| Formula | Space group | Case | Theory | Remark | Result | observed |
|---|---|---|---|---|---|---|
| NbW₄VC₆ | P-6m2 | - | PET-OMat-S (machine-learned potential) | without LO-TO splitting | highest-frequency Γ mode without LO–TO splitting 744 1/cm | - |
| Li₅HF₄ | R-3m | (0001) biaxial strain, ε = +2% | DFT-PBEsol | - | ε_s 11 | - |
| Sc₃RbCu₂O₆ | C2/m | - | DFT-r2SCAN | - | optical absorption threshold at 10 per micron 3.564 eV; R at 589 nm 14.56 %; refractive index at a wavelength of 589 nm 2.234; extinction coefficient at 589 nm 0.000; refractive index at a wavelength of 193 nm 2.078; extinction coefficient at 193 nm 1.134 | - |
| CaAgZnSi2 | I-4m2 | +3% biaxial strain in the (001) plane | MS2 | - | density of states within about 0.2 eV of the Fermi energy 0.221 states/eV per atom | - |
| In₄Al₂As₃Sb₃ | P3m1 | - | DFT-PBEsol | - | incompressibility 51 GPa | - |
| Si | Ia-3 | +1.5% uniaxial strain along [001] | r²SCANh | - | E_strained − E_unstrained 2.259 meV per atom; applied uniaxial stress (σ > 0 for tension) 2.795 GPa | - |
| TaAu₃ | P4/mmm | - | DFT-r2SCAN | - | crystal density 18.37 g/cm^3; ⟨d_NN⟩ 2.876 Å; lattice constant a 2.933 Å; lattice parameter c 8.113 Å; avg. NN distance at the Ta site (12 neighbors) 2.882 Å | - |
| ZrTiAg | I4mm | - | TM | - | cell volume per atom 19 A^3/atom | - |
| BaGaSi | P-6m2 | - | DFT-HSE06 | - | density of states within about 0.4 eV of the Fermi energy 0.371 states/eV per atom | - |
| CuGa3As2Se2 | P-4m2 | - | DFT-PBEsol | - | cell volume per atom 22 A^3/atom | - |
| Zr3NbGa2C2 | P3m1 | - | PET-OMat-S (machine-learned potential) | - | elastic stiffness constant C44 87.90 GPa; Poisson's ratio (Voigt–Reuss–Hill average) 0.234; polycrystalline longitudinal sound velocity 5.984 km/s; polycrystalline transverse sound velocity 3.526 km/s; Debye temperature Θ_D from the average sound velocity 457.5 K | - |
| rhombohedral perovskite KNbO₃ | - | +1.5% shear deformation between [11-20] and [1-100] | mBEEF | - | E_strained − E_unstrained 0.592 meV per atom; shearing stress (τ) 0.935 GPa | - |
| TaPt₂S₃Se₃ | P3m1 | -2.4% [1-100] uniaxial strain | DFT (LDA) | - | density of states within about 0.2 eV of the Fermi energy 0.249 states/eV per atom | - |
| Sc₂Te | P4/nmm | - | MACE-MPA-0 (machine-learned potential) | - | incompressibility 43 GPa | - |
| Al₂B₄As₃Sb₃ | P3m1 | - | DFT-PBEsol | - | computed E_g 0.4 eV | - |
| Al₂TeSSe | Cc | - | PBEsol+D3(BJ) | - | computed E_g 2.1 eV | - |
| Li2PbGeSe3S | Cm | - | DFT-PBEsol | - | cell volume per atom 23 A^3/atom | - |
| Al₃InSi₂S₂ | C2 | - | mBEEF | - | CBM effective mass 0.48 m_0 | - |
| Zn₄AsPN₆ | Cm | - | PET-OMAD-S (machine-learned potential) | - | cell volume per atom 11 A^3/atom | - |
| Sc₃CoIn₂ | P4/mmm | (110) plane strained biaxially by +2.4%, remaining dimensions unchanged | DFT-PBEsol | doubtful | E_strained − E_unstrained 13.41 meV per atom | - |
| Ca₂Co₄B₄ON | Cmmm | - | PBEsol+DMFT | - | largest screened d-shell local moment in the paramagnetic phase 0.191 μB; instantaneous d-shell moment (maximum over sites) 1.408 μB; effective mass enhancement 1.452 | - |
| Pt₂Pd₂Ag | C2/m | - | DFT (LDA) | - | computed E_g 0.0 eV | - |
| In₇Sn₂ | P-31m | - | DFT-HSE06 | - | cell volume per atom 27 A^3/atom | - |
| Pt₃Al | P-6m2 | - | DFT-PBEsol | - | cell volume per atom 15 A^3/atom | - |
| Mn2RuC6N6 | P-31m | - | DFT-PBEsol | not the ground state | formation enthalpy 0.2 eV/atom | - |
| Ag₂O | P4₂/mnm | - | DFT-PBEsol | - | formation enthalpy 0.1 eV/atom | Ag2O (Pn-3m): formation enthalpy -31.05 kJ/mol (298.15 K) |
| SnCd₂SSe₂ | P3m1 | - | rSCAN | doubtful: it includes the strain energy of another functional's geometry | formation enthalpy -0.6 eV/atom | - |
| W₄Te₅Se₃ | Cm | - | r²SCAN+rVV10 | - | cell volume per atom 24 A^3/atom | - |
| TaIrCoAl | R3m | (110) biaxial strain, ε = -2% | DFT-r2SCAN | - | strain perpendicular to the (110) plane 1.580 % | - |
| K₅AuO₂Te | P4/mmm | - | DFT-PBEsol | - | formation enthalpy -1.1 eV/atom | - |
| TaGe₂ | Fddd | - | BLYP | - | density of states within about 0.2 eV of the Fermi energy 0.333 states/eV per atom | - |
| Al₂CO | R-3m | - | SCAN+rVV10 | - | directionally averaged hole effective mass (harmonic mean) 0.620 m_0 | - |